rhombohedral Si2CGe (space group R3m), Sb replacing Si (3-fold site), 25% Sb
functional: DFT-PBEsol
unit-cell edge length a: 3.689 Å
unit-cell parameter c: 17.61 Å
mean dopant–neighbour distance over the 3 closest atoms: 2.230 Å
relative variation of the volume per atom: 18.04 %

face-centered cubic Ru, substitutional Au atom, 1 in 27
functional: DFT-PBEsol
unit-cell edge length a: 3.779 Å
mean dopant–neighbour distance over the 12 closest atoms: 2.726 Å
relative variation of the volume per atom: 0.893 %

monoclinic TiZrHf2S8 (space group C2/m)
functional: PBE+D3(BJ)
unit-cell edge length a: 12.96 Å
unit cell dimension b: 3.555 Å
unit-cell parameter c: 12.30 Å
density ρ: 5.012 g/cc
mean NN distance: 2.491 Å
lattice angle β of the conventional cell: 118.4 deg

cubic Ba3NAs (space group Pm-3m), Te replacing As, 12.5% Te
functional: DFT (r2SCAN)
unit-cell edge length a: 5.419 Å
mean dopant–neighbour distance over the 12 closest atoms: 3.924 Å
relative variation of the volume per atom: 0.350 %

Ga2Al2As3Sb (space group R3m)
functional: DFT-PBE
unit-cell edge length a: 4.151 Å
unit-cell parameter c: 40.68 Å
density ρ: 4.430 g/cc
mean NN distance: 2.508 Å
min. internuclear distance: 2.479 Å

rhombohedral AlScO3 (space group R3c)
functional: DFT-PBE
unit-cell edge length a: 5.106 Å
unit-cell parameter c: 13.34 Å
density ρ: 3.969 g/cc
mean NN distance: 1.927 Å
mean interatomic distance between scandium and its 6 nearest neighbouring atoms: 2.137 Å
observed: AlScO3 (perovskite, Pnma): density = 4.28 g/cm³

B1 PbS, P replacing S, 1 in 16
functional: DFT (r2SCAN)
unit-cell edge length a: 5.959 Å
mean dopant–neighbour distance over the 6 closest atoms: 2.921 Å
relative variation of the volume per atom: -0.802 %

MgCdZnO3 (space group P21/m)
functional: DFT (r2SCAN)
unit-cell edge length a: 5.507 Å
unit cell dimension b: 3.088 Å
unit-cell parameter c: 7.601 Å
density ρ: 6.426 g/cc
mean NN distance: 2.136 Å
lattice angle β of the conventional cell: 90.18 deg

monoclinic ordered Ge0.25Si0.75O2 (space group C2)
functional: DFT (r2SCAN)
unit-cell edge length a: 7.057 Å
unit cell dimension b: 7.052 Å
unit-cell parameter c: 6.927 Å

tetragonal spinel NbZnLiO4 (space group P4_322), Ta replacing Nb, 1 in 4
functional: DFT-PBEsol
unit-cell edge length a: 6.066 Å
unit-cell parameter c: 8.354 Å
mean dopant–neighbour distance over the 6 closest atoms: 2.002 Å
relative variation of the volume per atom: 0.150 %

ZrSnS4 (space group P3m1), Sb substituting for S (site 4 of 4), 1 in 16
functional: PBE+D3(BJ)
unit-cell edge length a: 3.655 Å
unit-cell parameter c: 11.82 Å
mean dopant–neighbour distance over the 3 closest atoms: 2.919 Å
relative variation of the volume per atom: 1.936 %

orthorhombic Ta2O5 (space group Cmmm), Zr replacing Ta, 12.5% Zr
functional: DFT (LDA)
unit-cell edge length a: 3.839 Å
unit cell dimension b: 13.03 Å
unit-cell parameter c: 3.857 Å
mean dopant–neighbour distance over the 6 closest atoms: 2.070 Å
relative variation of the volume per atom: 1.192 %